{"compound": "monoclinic Gd2Ti4O11 (100)", "space_group": "C2/c", "system": "O-terminated, with Gd beneath", "method": "r²SCAN", "energy of filled surface states above the top of the valence band [eV]": 0.34, "scalar surface stress ½ Tr f (positive if tensile) [N/m]": -0.5}
{"compound": "cubic GaTaF6 (110)", "space_group": "Fm-3m", "system": "terminated by 2 F, with GaTaF2 beneath", "method": "r²SCAN", "energy of filled surface states above the top of the valence band [eV]": 0.59, "scalar surface stress ½ Tr f (positive if tensile) [N/m]": 0.4}
{"compound": "trigonal Ca3Fe3SbSi2O14 (10-10)", "space_group": "P321", "system": "O-terminated, with Ca beneath", "method": "r2SCAN+U", "energy of filled surface states above the top of the valence band [eV]": 1.03, "scalar surface stress ½ Tr f (positive if tensile) [N/m]": -0.7}
{"compound": "monoclinic NH4V(NH3)O(PO4)", "space_group": "P21", "system": "(10-1) slab, HO-terminated, with N beneath", "method": "r2SCAN+U+rVV10", "energy of filled surface states above the top of the valence band [eV]": 0.25, "scalar surface stress ½ Tr f (positive if tensile) [N/m]": 0.4}
{"compound": "BaReH9", "space_group": "P63/mmc", "system": "(10-12) surface, ending in H over 2 H and 2 H", "method": "r²SCAN", "energy of filled surface states above the top of the valence band [eV]": 0.24, "scalar surface stress ½ Tr f (positive if tensile) [N/m]": 0.5}
{"compound": "IrSbP", "space_group": "P21/c", "system": "(010) surface, ending in P over Sb", "method": "r²SCAN", "energy of filled surface states above the top of the valence band [eV]": 0.43, "energy of the lowest unoccupied surface state below the CBM [eV]": 0.34, "scalar surface stress ½ Tr f (positive if tensile) [N/m]": 0.3}
{"compound": "monoclinic NiP4O11 (010)", "space_group": "P21/c", "system": "O-terminated, with O and O beneath", "method": "r2SCAN+U", "energy of filled surface states above the top of the valence band [eV]": 0.68, "energy of the lowest unoccupied surface state below the CBM [eV]": 1.28, "scalar surface stress ½ Tr f (positive if tensile) [N/m]": 0.2}
{"compound": "tetragonal SrMgSbF (101)", "space_group": "P4/nmm", "system": "Sb-terminated, with MgF beneath", "method": "r²SCAN", "energy of filled surface states above the top of the valence band [eV]": 0.50, "scalar surface stress ½ Tr f (positive if tensile) [N/m]": 0.3}
{"compound": "rhombohedral Ba2CaC6O6N6 (01-15)", "space_group": "R-3", "system": "O-terminated, with O and N beneath", "method": "r²SCAN", "energy of filled surface states above the top of the valence band [eV]": 0.52, "scalar surface stress ½ Tr f (positive if tensile) [N/m]": 0.2}
{"compound": "BaSnO2", "space_group": "P21/c", "system": "(100) surface, ending in O over Sn and O", "method": "r²SCAN", "energy of filled surface states above the top of the valence band [eV]": 0.11, "scalar surface stress ½ Tr f (positive if tensile) [N/m]": -0.3}
{"compound": "tetragonal Zn2SnSe4 (100)", "space_group": "I-42m", "system": "terminated by 2 Se, with Zn2Sn beneath", "method": "r2SCAN+rVV10", "energy of filled surface states above the top of the valence band [eV]": 0.21, "scalar surface stress ½ Tr f (positive if tensile) [N/m]": 0.0}
{"compound": "monoclinic BaAu2(SO4)4 (10-1)", "space_group": "C2/m", "system": "terminated by 2 O, with 2 O and S2O2 beneath", "method": "r²SCAN", "energy of filled surface states above the top of the valence band [eV]": 0.33, "scalar surface stress ½ Tr f (positive if tensile) [N/m]": 0.4}